Simulation summary

When a surface Hf atom (bonded to 5 O, and to O of the adsorbate; 1.1 Å below the adsorbate-free surface's top heavy atom) beside intact adsorbed CF3COOH on bare monoclinic HfO2(-111) (coverage 0.76 per nm²) is calculated with r²SCAN+rVV10 (remark: at best metastable, as a reacted form is lower; a bond of the surface opens), the Hf-O bond length (min) is 2.03 Å, the longest Hf–O bond length is 2.24 Å and the length of the Hf-O bond to the adsorbed species is 2.05 Å.